Simulation summary

tetragonal CoZn in P4/mmm, tetragonal was studied in DFT (r2SCAN), where its spectral width of the hyperbolic regime equals 0.00 eV and its mean interband ε″ (800–2500 nm) equals 47.
orthorhombic Y2ScTe3 in Immm, orthorhombic was studied in r²SCAN+rVV10, where its spectral width of the hyperbolic regime equals 0.00 eV and its mean interband ε″ (800–2500 nm) equals 7.4.
orthorhombic Sr2Zn5Ga in Cmcm, orthorhombic was studied in DFT (r2SCAN), where its spectral width of the hyperbolic regime equals 0.00 eV and its mean interband ε″ (800–2500 nm) equals 48.
monoclinic MgBi2 in C2/m, monoclinic was studied in r²SCAN+rVV10, where its spectral width of the hyperbolic regime equals 0.00 eV and its mean interband ε″ (800–2500 nm) equals 37.
hexagonal Ni6Sn2P in P-62m, hexagonal was studied in DFT (r2SCAN), where its spectral width of the hyperbolic regime equals 0.00 eV and its mean interband ε″ (800–2500 nm) equals 34.
Within DFT (r2SCAN), orthorhombic TaNbIrPd in Pmmm, orthorhombic is found to have a spectral width of the hyperbolic regime of 0.00 eV and a mean interband ε″ (800–2500 nm) of 29.
monoclinic Y3Pd4Ga2 in C2/m, monoclinic was studied in DFT (r2SCAN), where its spectral width of the hyperbolic regime equals 0.00 eV and its mean interband ε″ (800–2500 nm) equals 44.
Within DFT (r2SCAN), trigonal BaPdPt2Si2 in P-3m1, trigonal is found to have a spectral width of the hyperbolic regime of 1.51 eV and a mean interband ε″ (800–2500 nm) of 22.
tetragonal Zn2GaAl in P4/mmm, tetragonal was studied in DFT (r2SCAN), where its spectral width of the hyperbolic regime equals 0.00 eV and its mean interband ε″ (800–2500 nm) equals 32.
monoclinic ZnIn2Ga3 in Cm, monoclinic was studied in DFT (r2SCAN), where its spectral width of the hyperbolic regime equals 0.00 eV and its mean interband ε″ (800–2500 nm) equals 85.
tetragonal Y3Cu2Ag in P4/mmm, tetragonal was studied in DFT (r2SCAN), where its spectral width of the hyperbolic regime equals 0.00 eV and its mean interband ε″ (800–2500 nm) equals 30.
orthorhombic YMgPt2Ga4 in Amm2, orthorhombic was studied in DFT (r2SCAN), where its spectral width of the hyperbolic regime equals 0.00 eV and its mean interband ε″ (800–2500 nm) equals 35.
La3Au5Zn6 in Immm was studied in DFT (r2SCAN), where its spectral width of the hyperbolic regime equals 0.00 eV and its mean interband ε″ (800–2500 nm) equals 47.
Within DFT (r2SCAN), tetragonal SrPdZnSn2 in P4/nmm, tetragonal is found to have a spectral width of the hyperbolic regime of 0.00 eV and a mean interband ε″ (800–2500 nm) of 30.
Within DFT (r2SCAN), Ta2NbMo2 in C2/m is found to have a spectral width of the hyperbolic regime of 0.00 eV and a mean interband ε″ (800–2500 nm) of 49.
Within DFT (r2SCAN), tetragonal Mg4Rh in I4/m, tetragonal is found to have a spectral width of the hyperbolic regime of 0.00 eV and a mean interband ε″ (800–2500 nm) of 35.
orthorhombic NbW2 in Fmmm, orthorhombic was studied in DFT (r2SCAN), where its spectral width of the hyperbolic regime equals 0.00 eV and its mean interband ε″ (800–2500 nm) equals 39.
hexagonal Zr6PtSe2 in P-62m, hexagonal was studied in DFT (r2SCAN), where its spectral width of the hyperbolic regime equals 0.06 eV and its mean interband ε″ (800–2500 nm) equals 48.
Within DFT (r2SCAN), Nb2VRh in Ama2 is found to have a spectral width of the hyperbolic regime of 0.00 eV and a mean interband ε″ (800–2500 nm) of 71.
Within DFT (r2SCAN), NiPdAs in Pnma is found to have a spectral width of the hyperbolic regime of 0.00 eV and a mean interband ε″ (800–2500 nm) of 35.
Within DFT (r2SCAN), tetragonal LiRhSn4 in I4/mcm, tetragonal is found to have a spectral width of the hyperbolic regime of 0.00 eV and a mean interband ε″ (800–2500 nm) of 41.
VW2 in I4/mmm was studied in DFT (r2SCAN), where its spectral width of the hyperbolic regime equals 0.00 eV and its mean interband ε″ (800–2500 nm) equals 34.
tetragonal SrMgGa in P4/nmm, tetragonal was studied in DFT (r2SCAN), where its spectral width of the hyperbolic regime equals 0.19 eV and its mean interband ε″ (800–2500 nm) equals 17.
BaPt2Sn in Pnma was studied in DFT (r2SCAN), where its spectral width of the hyperbolic regime equals 0.00 eV and its mean interband ε″ (800–2500 nm) equals 30.